First-principles data

With r2SCAN + spin-orbit coupling, we obtain for MoO(P2O7) (space group P21/c) a valence spin splitting of 0.00 meV, a valence spin splitting coefficient α of 0.00 eV Å, a conduction spin splitting of 0.00 meV and a conduction spin splitting coefficient α of 0.00 eV Å.
Calculations on C$_9$H$_{15}$ClN$_2$O$_3$ (space group No. 4) with r2SCAN + spin-orbit coupling yield a valence spin splitting of 0.00 meV and a conduction spin splitting of 0.00 meV.
Calculations on FrCuS$_3$ (space group No. 15) with r2SCAN + spin-orbit coupling yield a valence spin splitting of 0.00 meV, a valence spin splitting coefficient α of 0.00 eV Å, a conduction spin splitting of 0.00 meV and a conduction spin splitting coefficient α of 0.00 eV Å.
Calculations on Sc2Br2Cl (space group C2/m) with r2SCAN + spin-orbit coupling yield a valence spin splitting of 0.00 meV, a valence spin splitting coefficient α of 0.00 eV Å, a conduction spin splitting of 0.00 meV and a conduction spin splitting coefficient α of 0.00 eV Å.
Calculations on C$_5$H$_{16}$CdCl$_2$O$_9$P$_2$ (space group No. 2) with r2SCAN + spin-orbit coupling yield a valence spin splitting of 0.00 meV, a valence spin splitting coefficient α of 0.00 eV Å, a conduction spin splitting of 0.00 meV and a conduction spin splitting coefficient α of 0.00 eV Å.
Calculations on SrMg$_2$F$_6$ (space group No. 162) with r2SCAN + spin-orbit coupling yield a valence spin splitting of 0.00 meV, a valence spin splitting coefficient α of 0.00 eV Å, a conduction spin splitting of 0.00 meV and a conduction spin splitting coefficient α of 0.00 eV Å.
With r2SCAN + spin-orbit coupling, we obtain for C13H12O5 (space group P21) a valence spin splitting of 0.00 meV and a conduction spin splitting of 0.00 meV.
With r2SCAN + spin-orbit coupling, we obtain for FrMgI3 (space group P63/mmc) a valence spin splitting of 0.00 meV, a valence spin splitting coefficient α of 0.00 eV Å, a conduction spin splitting of 0.00 meV and a conduction spin splitting coefficient α of 0.00 eV Å.
Calculations on Na$_4$In$_3$AsS$_8$ (space group No. 166) with r2SCAN + spin-orbit coupling yield a valence spin splitting of 0.00 meV, a valence spin splitting coefficient α of 0.00 eV Å, a conduction spin splitting of 0.00 meV and a conduction spin splitting coefficient α of 0.00 eV Å.
With r2SCAN + spin-orbit coupling, we obtain for C$_4$H$_{10}$BaN$_8$O$_6$ (space group No. 2) a valence spin splitting of 0.00 meV, a valence spin splitting coefficient α of 0.00 eV Å, a conduction spin splitting of 0.00 meV and a conduction spin splitting coefficient α of 0.00 eV Å.
Calculations on BaGeTeO6 (space group P-6c2) with r2SCAN + spin-orbit coupling yield a valence spin splitting of 0.00 meV and a conduction spin splitting of 0.00 meV.
With r2SCAN + spin-orbit coupling, we obtain for CsNaHfBr$_6$ (space group No. 163) a valence spin splitting of 0.00 meV, a valence spin splitting coefficient α of 0.00 eV Å, a conduction spin splitting of 0.00 meV and a conduction spin splitting coefficient α of 0.00 eV Å.
With r2SCAN + spin-orbit coupling, we obtain for In$_2$GeTe (space group No. 122) a valence spin splitting of 4 meV, a valence spin splitting coefficient α of 0.95 eV Å, a conduction spin splitting of 3 meV and a conduction spin splitting coefficient α of 0.95 eV Å.
Calculations on ordered Rb₀.₅K₁.₅InCl₃ (space group C2/m, no. 12) with r2SCAN + spin-orbit coupling yield a valence spin splitting of 0.00 meV, a valence spin splitting coefficient α of 0.00 eV Å, a conduction spin splitting of 0.00 meV and a conduction spin splitting coefficient α of 0.00 eV Å.
Calculations on antiferroelectric NaCN with r2SCAN + spin-orbit coupling yield a valence spin splitting of 0.00 meV, a valence spin splitting coefficient α of 0.00 eV Å, a conduction spin splitting of 0.00 meV and a conduction spin splitting coefficient α of 0.00 eV Å.
Calculations on CsIBr4 (space group C2/c) with r2SCAN + spin-orbit coupling yield a valence spin splitting of 0.00 meV, a valence spin splitting coefficient α of 0.00 eV Å, a conduction spin splitting of 0.00 meV and a conduction spin splitting coefficient α of 0.00 eV Å.